Calculated properties

formula & symmetry & case & method & remark & result \\
\hline
CuSn$_3$O$_4$ & - & two-dimensional crystal & r²SCAN+rVV10 & - & mean density of states in a window of roughly ±0.4 eV centred on E$_F$ 0.120 states/eV per atom \\
AlMn$_5$Ta$_4$ & P4/mmm & neutral tantalum-site vacancy (V$_{\mathrm{Ta}}$) (8-fold site), 40-atom cell, from the pure elements & SevenNet-l3i5 (machine-learned potential) & - & defect formation energy 3.16 eV \\
InPd4Sb3 & - & (010) film, about 11 Å thick (on the ordered crystal's own axes) & r2SCAN & doubtful: this method may have relaxed the cell to another structure than the given one & mean density of states in a window of roughly ±0.2 eV centred on E$_F$ 0.564 states/eV per atom \\
BaH4O2Br2 & C2/c & (001) surface, 11.4 Å film & r²SCAN-L & doubtful: it includes the strain energy of another functional's geometry & surface energy σ 0.24 J m-2 \\
GaRu$_4$Ti$_5$ & P4/mmm & neutral ruthenium-site vacancy (V$_{\mathrm{Ru}}$) (site 2 of 2), 40-atom cell, from the pure elements & r²SCAN+rVV10 & - & defect formation energy 2.53 eV \\
ZnRhIrTa & I-4m2 & neutral tantalum-on-zinc antisite defect (Ta$_{\mathrm{Zn}}$), 32-atom cell & r2SCAN & - & mean outward displacement of first-shell atoms from the defect site 0.022 Å; maximum host-atom displacement 0.050 Å \\
Zr$_4$PN$_2$ & Cmcm & carbon dopant on a nitrogen site (C$_{\mathrm{N}}$), 1 in 8 & MS-PBEl & - & mean density of states in a window of roughly ±0.4 eV centred on E$_F$ 0.428 states/eV per atom \\
ZnPt$_3$Ti$_2$ & C2/m & - & SOGGA & - & magnetic moment 0.09 μB per atom \\
InCdPSe & R3m & (11-20) slab, 10.5 Å film & MACE-MPA-0 (machine-learned potential) & - & surface energy σ 0.40 J m-2 \\
Ga$_5$InCu$_2$P$_4$S$_4$ & I-42m & - & PET-OMAD-S (machine-learned potential) & - & formation enthalpy -0.47 eV atom⁻¹ \\
Bi$_2$ZnLa$_6$ & P-62m & aluminum dopant on a zinc site (Al$_{\mathrm{Zn}}$), 16.7% Al & r2SCAN & - & lattice constant a 8.747 Å; c 4.505 Å; ⟨d$_{NN}$⟩ (dopant site, 6-fold coordination) 3.228 Å; lattice volume change on a per-atom basis -0.107 % \\
WTa$_2$Se$_4$Te$_2$ & P3m1 & - & MS-PBEl & - & mean density of states in a window of roughly ±0.4 eV centred on E$_F$ 0.569 states/eV per atom \\